Calculated properties

Formula	Symmetry	Case	Functional	Remark	Result
the gas-phase dissociation BCpMe2 → BMe2 + Cp	-	-	r2SCAN-D4//ωB97X-D3(BJ)	not checked against measurements	bond dissociation energy at 0 K 3.37 eV
Ti2AlC	P63/mmc, no. 194	N at a vacancy trap on the C sublattice, N adjacent to 6 Ti	DFT-r2SCAN	-	shortest N-Ti interatomic distance 2.09 angstrom; off-centre distance of nitrogen from the closest ideal carbon site (vacated) 0.00 angstrom
niobium diboride	P6/mmm, no. 191	niobium-site antimony (Sb_Nb)	optB86b-vdW on r2SCAN geometries	not checked against measurements	heat of solution of antimony (references: bulk Sb and bulk Nb) 7.33 eV
dissociation of adsorbed N2H4 into 2 adsorbed NH2 on Ir(111) at an acac precoverage of 3.1 nm⁻²	-	1.61 nm² cell, acac: acetylacetonate	harmonic transition-state theory on rev-vdW-DF2	this method missed its lab check on clean surfaces' barriers; the layer rearranges into a higher form than its reference, and a lower one may exist; the layer has a lower arrangement that the search missed; the search may have missed a lower arrangement of the layer	log10 of the rate constant of the forward reaction in s⁻¹ at 200 °C 8.1; log10 of the rate constant of the forward reaction in s⁻¹ at 300 °C 9.0; log10 of the rate constant of the forward reaction in s⁻¹ at 400 °C 9.7
amorphous GeSe network	-	reaction Ge-Ge + H2S → Ge-SH + H-Ge of one molecule with one Ge-Ge bond, at one 2.59 Å Ge–Ge bond selected for a low-lying TS, attacked centre linked to 3 Se and 1 Ge, leaving centre to 2 Se and 2 Ge with its back bonds at 95°, 100° and 168° to that bond	PBE0-D3(BJ) on r2SCAN+rVV10 geometries	not checked against measurements; a learned potential made the glass	initial-state energy (molecule next to the bond) referenced to the free gas and the bare glass -0.05 eV
amorphous oxide with a metal composition of In:Ga:Zn = 1:1:2	-	O atom (bonded to 1 Ga and 2 Zn; to 2 Ga and 1 Zn without the defect; 3.57 Å from the defect) at an O vacancy with one H 2.1 Å away (charge -1; as H on metal; the missing O was bonded to 2 Ga and 1 Zn; the metals nearest to the vacant site are Ga at 1.4 Å, Ga at 1.4 Å, Zn at 2.1 Å, In at 3.1 Å and Zn at 3.1 Å)	DFT-r2SCAN	not checked against measurements; a learned potential made the glass; metals trap two of the electrons, and in HSE06 such forms are almost never as stable as charge +1; without the cell's charged background, about 0.2 eV higher per unit of positive charge; with the core hole its sign may differ	O 1s XPS binding energy shift (initial-state approximation) referenced to the mean of all O sites in the defect-free film -0.55 eV; ΔEB(O 1s, initial state) with respect to the same site in the defect-free cell -0.32 eV
silicon	Fd-3m, no. 227	Se substituting for Si at an undissociated screw dislocation, Burgers vector 1/2⟨110⟩, line along ⟨110⟩, core structure: glide set, reconstructed with a double period, one defect per 15.4 Å of line	DFT-r2SCAN	this method missed its lab check; the clean core has a lower form, which was corrected for	defect–dislocation binding energy for q = +1, positive for attraction 0.99 eV; defect–dislocation binding energy for q = 0, positive for attraction 1.20 eV
cubic lanthanum oxide	-	oxygen-site hydrogen (H_O)	DFT-r2SCAN	this charge state isn't settled	shortest H–La separation, defect charge 0 2.44 angstrom; displacement of H from the lattice site in charge state 0 0.12 angstrom
ZrO2(-111) (monoclinic, hydroxylated, bridging OH at 4.5 nm⁻²)	-	Al atom (in CH3AlCl; bonded to C and Cl, and to 2 O of the surface) of the adsorbed product of the step O-H* + AlMe2Cl → O-AlMeCl* + CH4, surface coverage 0.75 nm⁻²	r2SCAN+rVV10	the product may have lower forms	internuclear distance of the aluminum-carbon bond 1.95 angstrom; internuclear distance of the aluminum-chlorine bond 2.23 angstrom; shortest Al–O bond length to the surface 1.73 angstrom; d_max(Al–O_surf) 1.81 angstrom; z coordinate relative to the highest non-hydrogen atom of the slab without adsorbate 0.8 angstrom
Ni(CO)4 adsorbed on Ni/Si-terminated NiSi(111) precovered with 5.2 Cl per nm²	-	1.16 nm² cell	optB88-vdW//rev-vdW-DF2	the same calculation in rev-vdW-DF2 missed its lab check on clean surfaces; an adsorbed state may be short-lived; it binds differently on the clean surface	E_ads − E_ads(clean surface), positive if weaker 0.56 eV
In-Zn-O in the amorphous phase (In:Zn at. ratio 5:1)	-	In atom (bonded to 5 O; to 6 O without the defect; 2.41 Å from the defect) at an O vacancy (charge +2; the missing O was bonded to 4 In; nearest metals In at 2.2 Å, In at 2.2 Å, In at 2.4 Å, In at 2.4 Å and In at 3.0 Å)	HSE06 on r2SCAN geometries	such values missed their lab check, which had only other elements; a learned potential made the glass	¹¹⁵In NMR quadrupolar coupling parameter C_Q 226 MHz
HfZrO4	Pc	La on Hf's site next to interstitial H, polar orthorhombic phase, Hf and Zr in alternate (001) planes, charge -2, C1 symmetry, local vibrational mode: the 3rd highest of 3	PBEsol at r2SCAN's lattice	-	harmonic frequency ω 1118 cm-1
F-containing As vacancy near the interface of Al2O3 on an As-terminated GaAs(001) surface	-	distance from interface 1 0.7 Å, within GaAs, upper (001) face ending in As and adjoining Al2O3	DFT-HSE06	one site in one model; its depth differs with its charge	total spin moment in charge state +2 0.00 μ_B; shortest bond length of the F atom, to Al, charge state +2 1.771 angstrom; intrinsic atomic orbital (IAO) partial charge of F in charge state +2 -0.49 e
gas-phase dissociative electron attachment e⁻ + YCp2(SH) → YCp2⁻ + SH	-	-	ωB97M-V//ωB97X-D3(BJ)	not checked against measurements; spin-contaminated	thermochemical threshold at 0 K 4.03 eV
niobium carbide	Fm-3m, no. 225	cadmium diffusing by the vacancy mechanism, on the C sublattice, in a pair with one C vacancy	RPBE on r2SCAN geometries	not checked against measurements; the ideal crystal is unstable in this method	impurity–vacancy binding energy (positive if attractive) 0.01 eV
monoclinic HfO2	P21/c	W on Hf's site next to a vacancy of Hf, charge -1, spin 1/2, about C1 symmetry, nucleus: Hf with 7 O at 2.04 to 2.26 Å, 4.28 Å from the atom with the most spin	DD-PBE0 on HSE06 geometries	this charge is never the stable one; the isotropic part lacks core polarization	A_iso(¹⁷⁷Hf) 1.81 MHz; ¹⁷⁷Hf anisotropic hyperfine parameter b (A∥ = a + 2b) 0.40 MHz